H_i defect in amorphous In-Zn oxide, cation ratio In:Zn = 1:2, 156-atom supercell, sample 5, EF at the CBM, referenced to ½H2 / HISS (remark: a learned potential made the glass; not checked against measurements; includes a lasting rearrangement of the glass) / minimum formation energy across sites in the -1 charge state (O–H configuration with two electrons trapped nearby): -0.20 eV
interstitial hydrogen in amorphous indium tin zinc oxide (In:Sn:Zn = 1:1:1), averaged over samples, EF at the CBM, relative to ½H2 / r²SCAN (remark: a learned potential made the glass; not checked against measurements) / minimum formation energy among the sites for charge +1: -1.58 eV / E_form at the most stable site (q = -1, hydride only for q = -1): 1.11 eV
H_i defect in amorphous In-Ga oxide, cation ratio In:Ga = 3:1, 180-atom supercell, sample 4, EF at the CBM, referenced to ½H2 / r²SCAN (remark: a learned potential made the glass; not checked against measurements; corrected for the glass's own relaxation) / minimum formation energy among the sites for charge +1: -1.34 eV
interstitial H in amorphous In-Sn oxide (In:Sn = 9:1), 153-atom sample no. 3, Fermi level at the conduction band minimum, against ½H2 / HSE (remark: a learned potential made the glass; not checked against measurements) / minimum formation energy among the sites for charge +1: -1.49 eV / E_form at the most stable site (q = -1, hydride only for q = -1): 1.24 eV
H_i defect in amorphous In-Ga oxide, cation ratio In:Ga = 1:1, 180-atom supercell, sample 2, EF at the CBM, referenced to ½H2 / HISS (remark: a learned potential made the glass; not checked against measurements) / E_form at the most stable site (q = -1, hydride only for q = -1): 0.63 eV
H_i defect in amorphous Ga-Zn oxide, cation ratio Ga:Zn = 1:5, 150-atom supercell, sample 7, EF at the CBM, referenced to ½H2 / HSE06 (relaxed in HSE06) (remark: a learned potential made the glass; not checked against measurements) / E_form at the most stable site (q = -1, hydride only for q = -1): 0.28 eV
interstitial H in amorphous In2O3 (in cells of 150 atoms), 150-atom sample no. 6, Fermi level at the conduction band minimum, against ½H2 / HSE06 (relaxed in HSE06) (remark: a learned potential made the glass; not checked against measurements) / minimum formation energy among the sites for charge +1: -1.77 eV / E_form at the most stable site (q = -1, hydride only for q = -1): 0.90 eV / minimum formation energy across sites in the -1 charge state (O–H configuration with two electrons trapped nearby): 0.03 eV
interstitial H in amorphous In-Sn-Zn oxide (In:Sn:Zn = 4:1:1), 150-atom sample no. 5, Fermi level at the conduction band minimum, against ½H2 / r²SCAN (remark: a learned potential made the glass; not checked against measurements) / minimum formation energy among the sites for charge +1: -1.81 eV / E_form at the most stable site (q = -1, hydride only for q = -1): 1.10 eV
interstitial H in amorphous In-Hf-Zn oxide (In:Hf:Zn = 3:1:2), 145-atom sample no. 5, Fermi level at the conduction band minimum, against ½H2 / r²SCAN (remark: a learned potential made the glass; not checked against measurements) / minimum formation energy among the sites for charge +1: -0.90 eV / E_form at the most stable site (q = -1, hydride only for q = -1): 0.66 eV
interstitial hydrogen in amorphous indium silicon zinc oxide (In:Si:Zn = 3:1:2), 145-atom supercell, sample 5, EF at the CBM, referenced to ½H2 / HSE (remark: a learned potential made the glass; not checked against measurements) / minimum formation energy among the sites for charge +1: -1.15 eV / E_form at the most stable site (q = -1, hydride only for q = -1): 0.37 eV
H_i defect in amorphous Sn-Zn oxide, cation ratio Sn:Zn = 1:1, 155-atom supercell, sample 6, EF at the CBM, referenced to ½H2 / r²SCAN (remark: a learned potential made the glass; not checked against measurements; the trap may ionise in a larger cell; includes a lasting rearrangement of the glass) / minimum formation energy across sites in the -1 charge state (O–H configuration with two electrons trapped nearby): 0.84 eV